Calculated properties

Within PBEsol on HSE06 geometries, the O_C–O_C pair in 4H-SiC (4H polytype, charge -1, spin 1/2, on the hexagonal site of C and the hexagonal site of C, about C1 symmetry, nucleus: C with 4 Si at 1.87 to 1.94 Å, 1.94 Å from the atom with the most spin) is found to have an isotropic HFCC for ¹³C of 25.3 MHz, a dipolar part of the ¹³C hyperfine interaction, (A∥ − A_iso)/2 of 4.67 MHz and an atomic spin population (Voronoi partitioning) of 0.050 electrons.